DFT (LDA) predicts that Ba2SrCaSe4 (Cmmm) has a transverse speed of sound in a polycrystal of 2.378 km/s and an elastic Debye temperature of 251.5 K.
DFT-PBEsol gives AgAuAlAsS4 (No. 1) a transverse speed of sound in a polycrystal of 1.779 km/s and an elastic Debye temperature of 215.2 K.
DFT-r2SCAN predicts that In2PbICl5 (No. 1) has a transverse speed of sound in a polycrystal of 1.065 km/s and an elastic Debye temperature of 112.4 K.
DFT-PBEsol gives Cs2K2GaI5 (C2) a transverse speed of sound in a polycrystal of 1.154 km/s, an elastic Debye temperature of 106.6 K and a hole mass (harmonic mean over directions) of 1.540 m_e.